DFT results

When PW (space group #194) (2.5 GPa, wurtzite starting geometry) is calculated with r2SCAN (remark: doubtful: it includes the strain energy of another functional's geometry), the relative enthalpy ΔH (vs. WC-type) is 748.7 meV/atom.